TiNbSi$_{2}$ (titanium niobium silicide) (Cmmm, No. 65) (+1.2% biaxial strain in the (001) plane) was studied in LAK, where its density of states within about 0.2 eV of the Fermi energy equals 0.441 states/eV per atom, its E$_{strained}$ − E$_{unstrained}$ equals 2.720 meV per atom and its average in-plane stress (tensile positive) equals 2.388 GPa. Within DFT-PBEsol, VPt$_{2}$Si$_{3}$ (vanadium platinum silicide) (Pmc2$_{1}$, No. 26) is found to have a density of states within about 0.4 eV of the Fermi energy of 0.352 states/eV per atom.